{"compound": "amorphous HfO2 bearing 6.7 fluorine atoms per square nanometer", "system": "MoO2Cl2 adsorbed on a full inhibitor layer of butanethiol (bound by BuSH + F* → C4H9S* + HF; 4.2 per nm²), less one molecule per cell,, in-plane cell area 1.19 nm²", "method": "transition-state theory on optB88-vdW//r2SCAN+rVV10", "remark": "not checked against measurements; one patch of a glass that a learned potential made; the slab has a lower form; with estimated vibrations", "molecular desorption activation energy from the local Arrhenius slope at 400 °C [eV]": 1.00, "log10[k_des,mol (s⁻¹)] at 250 °C": 8.3, "log10[k_des,mol (s⁻¹)] at 400 °C": 10.5, "log10[k_des,mol (s⁻¹)] at 550 °C": 11.8}
{"compound": "Ru (0001), bare", "system": "RuO4 adsorbed on a full inhibitor layer of benzenethiol (bound by PhSH → C6H5S* + ½ H2; 1.9 per nm²), in-plane cell area 1.57 nm²", "method": "transition-state theory on optB88-vdW//r2SCAN+rVV10", "remark": "not checked against measurements; with estimated vibrations", "molecular desorption activation energy from the local Arrhenius slope at 250 °C [eV]": 1.97, "log10[k_des,mol (s⁻¹)] at 150 °C": -5.8, "log10[k_des,mol (s⁻¹)] at 250 °C": -1.3, "log10[k_des,mol (s⁻¹)] at 350 °C": 1.7}
{"compound": "bare TiN(100) surface", "system": "WCl5 adsorbed on a full inhibitor layer of bis(dimethylamino)dimethylsilane (bound by SiMe2(NMe2)2 → SiC4H12N* + C2H6N*; 1.1 per nm²), in-plane cell area 1.78 nm²", "method": "transition-state theory on rev-vdW-DF2//r2SCAN+rVV10", "remark": "not checked against measurements; its electronic state is in doubt; with estimated vibrations", "molecular desorption activation energy from the local Arrhenius slope at 400 °C [eV]": 2.46, "log10[k_des,mol (s⁻¹)] at 250 °C": -5.0, "log10[k_des,mol (s⁻¹)] at 400 °C": 0.3, "log10[k_des,mol (s⁻¹)] at 550 °C": 3.6}